DFT results

When alpha-Sn (Fd-3m) is calculated with DFT (PBE), the bulk modulus B0 is 37 GPa. In experiments on it, the bulk modulus is 42.5 GPa (semiconducting form).
We ran DFT (PBEsol) on zincblende LiBr and found that its bulk modulus B0 is 21 GPa. Experimentally, LiBr (rocksalt, Fm-3m) has a bulk modulus of 23.8 GPa (293 K).
When InP is calculated with GFN1-xTB (tight binding), the bulk modulus B0 is 68 GPa. When it is measured, the bulk modulus is 72.47 GPa.
We ran MACE-MPA-0 (machine-learned potential) on trigonal CaZnO2 (P3m1) and found that its bulk modulus B0 is 90 GPa.